First-principles data

first intermediate in the aqueous cleavage of the Si-As bond of SiF3-AsH2 (a cluster model of arsenic-doped silicon) by HF, 3 further explicit waters, etchant at 1 mol/L, associative path; at this point: adduct by ωB97M-V/SMD//B3LYP-D4 => WBI of the Si–As bond to the leaving group 0.91, intrinsic atomic orbital partial charge on the central silicon atom 1.75 e, charge of the departing As atom in the intrinsic atomic orbital basis -0.14 e